{"formula": "bare cubic TaN(100), distorted", "case": "surface Ta atom (bonded to 5 N, and to O of the adsorbate; 0.5 Å below the adsorbate-free surface's top heavy atom) beside reacted H2O (split into OH (on Ta) and H (on N)), coverage 0.65 per nm²", "xc": "PBEsol ΔSCF on r2SCAN+rVV10 geometries", "remark": "its lab check passed, but had no case like this; the thin slab distorts; the surface is metastable, as it has a lower form; the slab is probably too thin, so it may be 0.4 eV off; other products may be lower", "binding energy offset of the tantalum 4f7/2 photoemission peak from the substrate's own peak [eV]": 0.34}
{"formula": "adsorbate-free Mo (110) facet", "case": "Ta atom (in Cl3Ta; bonded to 3 Cl, and to 4 Mo of the surface) of reacted TaCl5 (split into Cl3Ta (on Mo) and 2 × Cl (on Mo)), coverage 0.89 per nm²", "xc": "PBEsol ΔSCF on r2SCAN+rVV10 geometries", "remark": "not checked against measurements; other products may be lower; less sure for a transition metal in a compound", "Ta 4f7/2 binding energy shift relative to Ta bonded to 5 Cl in gas-phase TaCl₅, with the work function of the adsorbate-free surface added [eV]": -5.10}
{"formula": "p(2×2) asymmetric-dimer reconstruction of clean Si(100)", "case": "Ta atom (bonded to 5 F, and to Si of the surface) of intact adsorbed TaF5, coverage 0.85 per nm²", "xc": "HSE06 ΔSCF on r2SCAN+rVV10 geometries", "remark": "not checked against measurements; partly dissociated, with a bond stretched by over 18%; less sure, as electrons probably drifted into a level that the hole pulls down; less sure for a transition metal in a compound", "Ta 4f7/2 binding energy shift relative to Ta bonded to 5 F in gas-phase TaF₅ [eV]": -3.96}
{"formula": "pristine CoSi₂(111) terminated by a complete Si–Co–Si triple layer", "case": "Ta atom (in C8H24N4Ta; bonded to 4 N, and to Co and Si of the surface) of reacted Ta(NMe2)5 (split into C8H24N4Ta (on Co and Si) and C2H6N (on Si)), coverage 0.91 per nm²", "xc": "r2SCAN ΔSCF on r2SCAN+rVV10 geometries", "remark": "not checked against measurements; other products may be lower; less sure for a transition metal in a compound", "core-level Ta 4f7/2 binding-energy shift (relative to Ta bonded to 5 N in gaseous Ta(NMe2)5, after adding the adsorbate-free surface's work function) [eV]": 0.14, "initial-state part of the Ta 4f7/2 shift (relative to Ta bonded to 5 N in gaseous Ta(NMe2)5, after adding the adsorbate-free surface's work function) [eV]": 2.84, "final-state (screening) part of the Ta 4f7/2 shift (relative to Ta bonded to 5 N in gaseous Ta(NMe2)5, after adding the adsorbate-free surface's work function) [eV]": -2.70}
{"formula": "bare Ir(111)", "case": "Ta atom (bonded to 5 Cl, and to 3 Ir of the surface) of intact adsorbed TaCl5, coverage 0.98 per nm²", "xc": "PBEsol ΔSCF on r2SCAN+rVV10 geometries", "remark": "not checked against measurements; less sure for a transition metal in a compound", "Ta 4f7/2 binding energy shift relative to Ta bonded to 5 Cl in gas-phase TaCl₅, with the work function of the adsorbate-free surface added [eV]": -3.48}
{"formula": "hydroxylated monoclinic HfO₂(-111) surface (2.3 terminal OH/nm², 2.3 bridging OH/nm²)", "case": "Ta atom (bonded to 5 Cl, and to O of the surface) of intact adsorbed TaCl5, coverage 0.76 per nm²", "xc": "PBEsol ΔSCF on r2SCAN+rVV10 geometries", "remark": "not checked against measurements; a bond of the surface opens; less sure, as electrons probably drifted into a level that the hole pulls down; less sure for a transition metal in a compound", "Ta 4f7/2 binding energy shift relative to Ta bonded to 5 Cl in gas-phase TaCl₅ [eV]": -1.96}
{"formula": "adsorbate-free Rh (111) facet", "case": "Ta atom (bonded to 5 N, and to 2 Rh of the surface) of intact adsorbed Ta(NMe2)5, coverage 1.01 per nm²", "xc": "r2SCAN ΔSCF on r2SCAN+rVV10 geometries", "remark": "not checked against measurements; at best metastable, as a reacted form is lower; less sure for a transition metal in a compound", "core-level Ta 4f7/2 binding-energy shift (relative to Ta bonded to 5 N in gaseous Ta(NMe2)5, after adding the adsorbate-free surface's work function) [eV]": 0.20, "initial-state part of the Ta 4f7/2 shift (relative to Ta bonded to 5 N in gaseous Ta(NMe2)5, after adding the adsorbate-free surface's work function) [eV]": 2.56, "final-state (screening) part of the Ta 4f7/2 shift (relative to Ta bonded to 5 N in gaseous Ta(NMe2)5, after adding the adsorbate-free surface's work function) [eV]": -2.36}
{"formula": "α-cristobalite SiO2(101) with 4.9 single silanols per nm²", "case": "Ta atom (in Cl3HTa; bonded to H and 3 Cl, and to 2 O of the surface) of the adsorbed product of the step O-TaCl4* + SiH4 → O-TaHCl3* + SiH3Cl (earlier: TaCl5 binds at O-H and loses Cl as HCl), coverage 0.61 per nm²", "xc": "r2SCAN ΔSCF on r2SCAN+rVV10 geometries", "remark": "not checked against measurements; the product may have lower forms; less sure for a transition metal in a compound", "Ta 4f7/2 binding energy shift relative to Ta bonded to 5 Cl in gas-phase TaCl₅ [eV]": -1.19, "initial-state part of BE(Ta 4f7/2) − BE(4f7/2 of Ta bonded to 5 Cl in TaCl₅ gas) [eV]": -0.59, "screening contribution to the Ta 4f7/2 binding energy shift with respect to Ta bound to 5 Cl atoms in gaseous TaCl₅ [eV]": -0.60}